{"compound": "GeP₂Se₆", "space_group": "R3", "method": "r2SCAN meta-GGA", "remark": "signs depend on the cell's orientation", "d33 coefficient for second-harmonic generation [pm/V]": -38.3, "d11 coefficient for second-harmonic generation [pm/V]": 16.1, "d22 coefficient for second-harmonic generation [pm/V]": 7.64, "d31 coefficient for second-harmonic generation [pm/V]": 4.74}
{"compound": "Al₃NaCs₂F₁₂", "space_group": "R3̄m", "method": "r2SCAN meta-GGA", "theoretical bandgap energy [eV]": 8.15}
{"compound": "Li₂NaSb", "space_group": "Fm3̄m", "method": "r2SCAN meta-GGA", "square root of the per-axis mean-square displacement (MSD) of Na at 0 K [Å]": 0.077, "square root of the per-axis mean-square displacement (MSD) of Li at 0 K [Å]": 0.097, "square root of the per-axis mean-square displacement (MSD) of Sb at 0 K [Å]": 0.041}
{"compound": "CdI2-type NiO₂", "method": "r²SCAN+U+rVV10", "frequency-pressure slope of the highest phonon mode [cm-1/GPa]": 1.5, "Grueneisen coefficient of the highest-lying vibrational mode": 0.09, "minimum Grüneisen coefficient of vibrational modes with wavenumbers of at least 50 cm-1": 0.09, "elastic bulk modulus [GPa]": 43}
{"compound": "Ruddlesden–Popper antiperovskite Li₇O₂Br₃", "system": "300 K", "method": "r2SCAN meta-GGA", "upper cut-off frequency enclosing 50% of the integrated spectral thermal conductivity κ(ω) [1/cm]": 63, "upper cut-off frequency enclosing 90% of the integrated spectral thermal conductivity κ(ω) [1/cm]": 353}
{"compound": "Ga2GeS", "space_group": "I-42d", "method": "r2SCAN meta-GGA", "11 component of the elastic stiffness tensor in Voigt notation [GPa]": 97.5, "12 component of the elastic stiffness tensor in Voigt notation [GPa]": 51.4, "13 component of the elastic stiffness tensor in Voigt notation [GPa]": 45.5, "33 component of the elastic stiffness tensor in Voigt notation [GPa]": 103, "44 component of the elastic stiffness tensor in Voigt notation [GPa]": 48.6, "66 component of the elastic stiffness tensor in Voigt notation [GPa]": 53.4}
{"compound": "ZnCu₂SiSe₃S", "space_group": "Cm", "method": "r2SCAN meta-GGA", "remark": "signs depend on the cell's orientation", "e31 [C m⁻²]": 0.04, "e32 [C m⁻²]": 0.06, "e33 [C m⁻²]": 0.07, "e35 [C m⁻²]": 0.00}
{"compound": "Cu3TaTe3S", "space_group": "R3m", "method": "r²SCAN and r²SCAN+rVV10", "maximum Pockels coefficient r_max [pm/V]": 1.62, "largest product of the cubed refractive index and the Pockels coefficient [pm/V]": 39.5, "maximum n³r/ε with ε along the applied field [pm/V]": 4.55}
{"compound": "Zn₃TeSe₂", "space_group": "Cc", "method": "r²SCAN and r²SCAN+rVV10", "maximum Pockels coefficient r_max [pm/V]": 3.13, "largest product of the cubed refractive index and the Pockels coefficient [pm/V]": 57.3, "maximum n³r/ε with ε along the applied field [pm/V]": 5.83}
{"compound": "Mg10FeO11", "space_group": "P-1", "method": "r²SCAN+U and HSE06", "high-frequency dielectric constant ε∞": 3.12, "ionic part of the relative permittivity": 7.10, "optical index n": 1.77, "birefringence": 0.003, "below-bandgap Fresnel reflectance": 0.077, "electronic polarizability αe [Å³ per formula unit]": 20.4}
{"compound": "Zn2ScSbO6", "space_group": "R3", "method": "r2SCAN meta-GGA", "F_vib(50 K) [meV per atom]": 66, "F_vib(100 K) [meV per atom]": 64, "F_vib(200 K) [meV per atom]": 55, "F_vib(298 K) [meV per atom]": 39, "F_vib(600 K) [meV per atom]": -47, "F_vib(1000 K) [meV per atom]": -217}
{"compound": "ahlfeldite (NiSeO₃·2H₂O)", "system": "300 K", "method": "r²SCAN+U", "median mean free path (MFP) of heat-conducting phonons [nm]": 25, "median velocity of the phonons responsible for heat conduction [km s⁻¹]": 2.6, "thermal-conductivity-weighted median phonon lifetime [ps]": 6.8}